DFT results

SevenNet-l3i5 (machine-learned potential) predicts that a neutral V_Fe center (12-fold site) in Fe9W2Sc (No. 166) (vs. pure elements, 36 atoms/cell) has a formation energy of 1.0 eV. AM05 predicts that Al3CuRu2 (No. 123) has an average DOS within approximately ±0.2 eV of the Fermi level of 0.373 states/eV per atom. PBEsol gives NaSr3Sb2H (Immm) an effective mass of electrons of 0.67 mₑ. HSE12 gives a S_Se center in Cd2GeSe4 (No. 82) (site fraction 1/20) a theoretical largest spacing between adjacent energy levels near the Fermi level of 2.226 eV and a theoretical ε(lowest unoccupied) − ε(highest occupied) of 2.226 eV. HSE06 predicts that GaAlIn3PAs4 (No. 5) has a mean Al–neighbor distance (4 nearest neighbors) of 2.461 Å and a mean Ga–neighbor distance (4 nearest neighbors) of 2.469 Å. r²SCAN+rVV10 predicts that the (110) surface of YMn4Si2 (Cmmm) (14.7 Å film) (remark: doubtful: it includes the strain energy of another functional's geometry) has an E_surf of 2.9 J/m2. LDA predicts that AgMgCl3(110) (No. 11) (13.1 Å thick film) (remark: doubtful: it includes the strain energy of another functional's geometry) has an E_surf of 0.3 J/m2. AM05 gives CaMg11Pd (C2/m) (remark: doubtful: it includes the strain energy of another functional's geometry) an enthalpy of formation of -0.1 eV per atom. PBEsol predicts that BiSnIn3 (No. 11) has an enthalpy of formation of 0.0 eV per atom. r2SCAN predicts that a (101)-oriented film of CoFe4Si (thickness: approx. 11 Å, indexing: ordered cell, substitution: Ni for outermost Fe) has an average DOS within approximately ±0.2 eV of the Fermi level of 0.551 states/eV per atom, a spin polarization around the Fermi energy of -37.94 % and a maximum site-projected spin moment of 2.962 μB. r2SCAN gives an Ag_Cu center in WCuO3F2 (No. 11) (site fraction 1/4) (remark: doubtful) a ΔE_sub of 1.5 eV. PBEsol predicts that ScCaSe2(10-10) (No. 166) (3.4 Å thick film) has a theoretical Eg of 0.0 eV.